Calculated properties

| compound | symmetry | case | measured | functional | remark | result |
|---|---|---|---|---|---|---|
| P31c Ge3N4(10-10) on C2/m BiSe2(100) | - | - | - | r2SCAN+rVV10 with HSE06 band edges | - | barrier height for holes going from Ge<sub>3</sub>N<sub>4</sub> to BiSe<sub>2</sub> -1.18 eV; barrier height for electrons going from BiSe<sub>2</sub> to Ge<sub>3</sub>N<sub>4</sub> 1.94 eV |
| orthorhombic CoRh<sub>4</sub>Ga<sub>3</sub> | Pmmm | - | - | r2SCAN + SOC | - | magnetic anisotropy constant K 0.17 MJ/m³; E<sub>MAE</sub> 0.11 meV per magnetic atom |
| AuIrF6 | P-1 | 197Au Mössbauer spectrum | - | r2SCAN | - | ΔE<sub>Q</sub>(Au) -1.89 mm/s; principal EFG component V<sub>zz</sub> at the Au site -17.3 ×10²¹ V/m²; electric field gradient asymmetry η at the gold nucleus 0.42 |
| orthorhombic SrNb<sub>2</sub>O<sub>4</sub> | Pbcm | - | - | HSE06 + SOC | - | undoped electrical conductivity over relaxation time at 900 K 6.4e-05 ×10¹⁸ per Ω m s |
| orthorhombic MnIrGa | Pnma | - | - | r2SCAN | - | principal EFG component V<sub>zz</sub> at the Ir site 11.9 ×10²¹ V/m²; electric field gradient asymmetry η at the iridium nucleus 0.48 |
| triclinic Ge<sub>7</sub>Si<sub>25</sub> | P1 | - | - | r2SCAN + SOC | The undoped crystal's own electrons and holes change the coefficient by 10 μV/K or more up to 10¹⁹ per cm³ at 900 K, and the second set's often at heavier doping and lower temperature too. Those values hang on the gap, and on giving electrons and holes the same relaxation time. r2SCAN usually makes a gap too narrow. HSE06 gives these bands a gap of 1.04 eV | undoped thermopower S at 900 K with relaxation time inversely proportional to the DOS 83 uV/K |
| BiTeBr/WSe<sub>2</sub> vdW heterojunction | - | - | - | r2SCAN+rVV10 with HSE06 band edges | unreliable, as it has next to no gap | barrier height for electrons going from WSe<sub>2</sub> to BiTeBr -2.115 eV |
| tetragonal silicon(IV) selenide | I-42d | - | - | r2SCAN+rVV10 | - | rms vibrational amplitude of silicon in the c direction at 298 K 0.095 Å; rms displacement of Si perpendicular to c at 298 K 0.098 Å; rms vibrational amplitude of selenium in the c direction at 298 K 0.118 Å; rms displacement of Se perpendicular to c at 298 K 0.106 Å |
| ScCoSn | Cmcm | - | - | r2SCAN + SOC | - | orbital moment μ<sub>L</sub> of Sc for spins parallel to the c axis -0.008 μB; Sc orbital moment for magnetization along the b axis -0.008 μB |
| tetragonal BaAu<sub>2</sub>Ge<sub>2</sub> | I4/mmm | - | - | r2SCAN | - | visible light transmittance of a 10 nm film 37 % |
| CsPdH3 | P63/mmc | - | - | r2SCAN | - | visible light transmittance of a 10 nm film 83 % |
| In2Cr2TiS6 | C2/m | - | - | r2SCAN + SOC | - | local orbital moment on Cr with [0.97 1 −0.71] as the spin quantisation axis -0.017 μB; local orbital moment on Cr with [1 −0.18 0.46] as the spin quantisation axis -0.016 μB |
| orthorhombic Mg<sub>7</sub>Rh<sub>2</sub>Sn<sub>2</sub> | Immm | - | - | r2SCAN | - | K/μ 2.72 |
| BaRuV2O8 | C2/m | - | - | r2SCAN | - | effective electron mass in the b direction 1.1 m0; electron effective mass m<sub>e</sub>* along the a direction 1.6 m0 |
| rhombohedral ScIn<sub>2</sub>AlO<sub>6</sub> | R3 | - | - | r2SCAN | signs depend on the cell's orientation | second-order non-linear optical coefficient d33 -0.09 pm/V |
| orthorhombic Zr<sub>3</sub>OsCu | Cmcm | 189Os Mössbauer spectrum | - | r2SCAN | - | eQV_zz(Os) -3.89 mm/s; principal EFG component V<sub>zz</sub> at the Os site -5.47 ×10²¹ V/m²; electric field gradient asymmetry η at the osmium nucleus 0.70 |
| I4/mcm Hf2Si(101) on I41md NbAs(001) | - | - | - | r2SCAN+rVV10 | the work of separation and contact potential missed their lab checks | interfacial work of separation 2.05 J/m^2; work function difference (Hf<sub>2</sub>Si minus NbAs) -0.96 eV |
| amorphous Sr0.6Ca0.4O1 on GaN | - | - | - | r2SCAN with hybrid band edges | a learned potential made the glass; this method missed its lab check | barrier height for holes going from GaN to Sr<sub>0.6</sub>Ca<sub>0.4</sub>O<sub>1</sub> -0.001 eV |
| Ba2SrIr | Cmmm | - | - | r2SCAN+rVV10 | - | net magnetic moment μ 0.00 μ_B/atom |
| monoclinic zinc germanium dinitride | P2<sub>1</sub>/c | - | - | r2SCAN | - | effective mass of the hole polaron 2.6 m0 |
| cubic MgCu<sub>2</sub> | Fd-3m | - | bulk modulus = 89.4 GPa (Voigt average from measured stiffnesses) | OFR2 | - | bulk modulus B 106 GPa |
| CrAs2F | P-1 | - | - | r2SCAN | - | average atomic basin volume of chromium from Bader analysis 11.5 Å^3; average atomic basin volume of arsenic from Bader analysis 24.7 Å^3; average atomic basin volume of fluorine from Bader analysis 12.6 Å^3 |
| tetragonal Cd<sub>2</sub>SnSiAs<sub>4</sub> | I-4 | O atom occupying an As lattice site | - | HSE06 | - | transition level (−1/+1) above E<sub>v</sub> 0.60 eV; transition level (−1/+1) below E<sub>c</sub> 0.32 eV |
| cubic Rb<sub>2</sub>LiYbCl<sub>6</sub> | Fm-3m | - | - | r2SCAN+rVV10 shifted to the HSE06 gap | - | direct-transition absorption onset at α = 10 × 10⁴ cm⁻¹ 9.02 eV |